Computed values

amorphous Ga2O3, O atom (neighbours Ga at 1.83 Å (which has 4 O), Ga at 1.91 Å (5 O), Ga at 2.05 Å (5 O); 2.73 Å from the defect) at an O vacancy holding one H (charge 0; as H on metal; the missing O was bonded to 4 Ga; nearest metals Ga at 1.7 Å, Ga at 2.2 Å, Ga at 2.2 Å, Ga at 2.3 Å and Ga at 3.4 Å); HSE06 on r2SCAN geometries (remark: not checked against measurements; a learned potential made the glass; this form is never the stable one in HSE06); ¹⁷O a_iso -93.0 MHz; ¹⁷O hyperfine tensor eigenvalue closest to zero -85.0 MHz; intermediate-magnitude principal value of the ¹⁷O hyperfine tensor -85.0 MHz; principal value of A(¹⁷O) with the largest magnitude -109 MHz
a-SiO2, surface OH number density = 4.1 per nm², etch step (*O)3Si(OH) + HCl(g) + H2O(g) → (*O)3SiCl + H2O(g) + H2O(g) (HCl replacing OH, with H2O as the proton's relay), at one SiO₄ unit with initial-state Si–O distances of 1.59, 1.61, 1.64 and 1.65 Å, lateral cell area 1.45 nm²; transition-state theory on ωB97M-V//r2SCAN+rVV10 with a CCSD(T) cluster correction (remark: r2SCAN+rVV10 missed its lab check on barriers; a higher saddle may lie on the way; one patch of a glass that a learned potential made; one site of one small amorphous model; the products lie above the transition state; the saddle covers only a later part of the step; the surface is metastable, as it has a lower form); common logarithm of the elementary-step rate constant in s⁻¹ at 25 °C, referenced to the adsorbed state -9.2; common logarithm of the elementary-step rate constant in s⁻¹ at 250 °C, referenced to the adsorbed state 0.0; common logarithm of the elementary-step rate constant in s⁻¹ at 600 °C, referenced to the adsorbed state 4.8
fourth intermediate in the aqueous cleavage of the Si-O bond of SiF3-OSn(OH)3 (a cluster model of a silicate of Sn) by OH⁻, 3 further explicit waters, etchant at 1 mol/L, associative path; at this point: adduct; ωB97M-V/SMD//B3LYP-D4; Wiberg bond order between the central Si and the leaving O 0.43; q_IAO(central Si) 1.94 e; leaving-oxygen IAO charge -0.84 e
rutile O2Sn, Ga atom occupying a Sn lattice site adjacent to a F atom occupying an O lattice site, charge +1, spin 1/2, about Cs symmetry, nucleus: F with 2 Sn at 2.14 to 2.15 Å and 1 Ga at 2.36 Å, part of the defect, 3.17 Å from the atom with the most spin; HSE06 hybrid DFT; spin-up minus spin-down electron count in the atom's Voronoi cell -0.001 electrons; spin-up minus spin-down p occupation in the atom's PAW sphere -0.001 electrons
amorphous SiBCN network in which 8% of the atoms are hydrogen (simulation cell Si28B24N54C8H10), reaction B-C + CH3OH → B-OCH3 + H-C of one molecule with one B-C bond, averaged over 3 representative bonds; r2SCAN+rVV10 (remark: this method missed its lab check on reaction energies; the glass is a bond-switching model; this glass's gap and easiest reactions may be those of defects; many such bonds gave no path); reaction energy relative to the gas-phase molecule and the pristine glass (negative = exothermic) 0.64 eV
surface reaction TiCl4* + SiCl3* ⟶ TiCl3* + SiCl4* on the Si/Ti-terminated Ti5Si3(0001) slab; harmonic transition-state theory on RPBE//rev-vdW-DF2 (remark: the program warned about an electronic state; a much lower path may exist; only an estimate, as no saddle converged; further bonds break past the saddle); log₁₀(k_1/s⁻¹), forward step, per site with θ = 1 for each adsorbed reactant, T = 200 °C -8.2; log₁₀(k_1/s⁻¹), forward step, per site with θ = 1 for each adsorbed reactant, T = 300 °C -4.4; log₁₀(k_1/s⁻¹), forward step, per site with θ = 1 for each adsorbed reactant, T = 400 °C -1.7; log10 of the reverse reaction rate per site in s⁻¹ at unit coverages and 300 °C -3.0
solid Ca(C5Me5)2(C4H10O) (C4H10O has SMILES CCOCC), molecular crystal, space group P212121, 4 formula units per primitive cell, hypothetical packing copied from the Sr analogue, an ordered model of a disordered crystal; PBE0-D4//rev-vdW-DF2 (remark: the same calculation in rev-vdW-DF2 missed its lab check on differences between like compounds); ΔE_sub (static, no vibrations) 119.5 kJ mol⁻¹; latent heat of sublimation at 298 K, estimated by subtracting 2RT from the static energy 114.5 kJ mol⁻¹; change in D4 dispersion energy on sublimation (static, gas minus crystal) 128.0 kJ mol⁻¹
rhombohedral Bi2Te3 [R-3m], Sb atom occupying a Bi lattice site, μ_i = μ_i(pure element) for every species; HSE06 hybrid DFT (remark: not checked against measurements); midgap formation energy 0.33 eV; energetically most favorable charge state, Fermi level halfway between VBM and CBM 0.00 e; formation energy in the 0 charge state with the Fermi level at the valence band maximum 0.33 eV
amorphous Ga-Zn oxide (Ga:Zn = 5:1), Zn atom (neighbours O at 1.95, 1.95 and 1.97 Å; H at 1.61 Å; nearest metal Ga at 2.89 Å; 1.61 Å from the defect) at interstitial H (charge -1; as H on metal; nearest metals Zn at 1.6 Å, Ga at 1.7 Å, Ga at 3.0 Å, Ga at 3.1 Å and Ga at 3.6 Å); r2SCAN ΔSCF (remark: not checked against measurements; a learned potential made the glass; usually not the lowest form at this charge; without the cell's charged background, about 0.2 eV higher per unit of positive charge); Zn 2p core-level binding energy shift relative to the Zn average in the defect-free film -0.28 eV
amorphous In-Zn-O with In:Zn = 5:1, O atom (neighbours Zn at 1.86 Å (which has 4 O), Zn at 2.01 Å (5 O), In at 2.12 Å (5 O), In at 2.27 Å (5 O); 2.72 Å from the defect) at an O vacancy (charge 0; the missing O was bonded to 2 In and 2 Zn; nearest metals In at 1.6 Å, Zn at 1.9 Å, In at 2.2 Å, Zn at 2.7 Å and In at 3.8 Å); r2SCAN meta-GGA (remark: such values missed their lab check; a learned potential made the glass; it may ionize in a larger cell); oxygen-17 quadrupolar coupling C_Q 1.15 MHz; quadrupole asymmetry parameter η 0.38
bare (0001)-oriented α-Al2O3 substrate, ordered monolayer of the carboxylic acid C7H5F9O2 (R-COOH → RCOO* + H*, R = 1H,1H,2H,2H-perfluorohexyl, H* on a surface anion), Γ = 2.04 molecules nm⁻², 2/cell; rev-vdW-DF2 (remark: this kind of calculation missed its lab check; includes a rearrangement of the surface; a surface atom has sunk, which raises the work function, and another form may be as low); z_max(molecules) − z_max(uncoated surface), excluding H atoms 7.0 angstrom
Y-doped polar orthorhombic HfO2 (Pca2₁) with Y on 6.25% of cation sites and charge-compensating vacancies on 1.56% of O sites, coherent with the (111) plane of the polar phase at +1% biaxial strain, in its own most stable orientation, one SQS supercell (Hf30Y2O63); r2SCAN+rVV10; volume per cation 33.88 Å3; average in-plane stress (positive = tensile, negative = compressive) 3.8 GPa
amorphous 5:1:3 indium-gallium-zinc oxide, O atom (bonded to 1 In, 1 Ga and 1 Zn at 1.84 to 2.11 Å), quenched structure 5, no defects; r2SCAN meta-GGA (remark: such values missed their lab check; a learned potential made the glass); oxygen-17 quadrupolar coupling C_Q 5.45 MHz; quadrupole asymmetry parameter η 0.31
wurtzite GaN alloyed with Mg and Si at 8.33% and 8.33% of the cation sites, respectively, (0001) film, equibiaxial strain +2%, one SQS realization (Ga40Mg4Si4N48), single polarization domain; r2SCAN+rVV10 (remark: this method missed its lab check); effective d33 of a film clamped by its substrate, along the film normal 3.18 pm/V
interstitial N2 in a-InGaZnO with In:Ga:Zn = 1:1:4, mean across sites adjacent to voids; HISS + transition-state theory with r2SCAN prefactors (remark: a learned potential made the glass; not checked against measurements; a lower hop is often missed; one hop doesn't show how mobile it is); log10 of the lowest-barrier hop rate per second for N2 migration, charge 0, at 100 °C -11.7; log10 of the lowest-barrier hop rate per second for N2 migration, charge 0, at 250 °C -4.8; log10 of the lowest-barrier hop rate per second for N2 migration, charge 0, at 400 °C -0.9
F⁻ attack on the Si-N bond of SiF2-NH in the SiF2NH(SiH2NH) ring, a silicon nitride cluster model, in water, 3 extra explicit H2O, [etchant] = 1 M, associative pathway; PBE0-D3(BJ)/SMD//B3LYP-D4 (remark: this method missed its lab check); G_rel of the product complex (25 °C, reference: infinitely separated reactants) -107.8 kJ mol⁻¹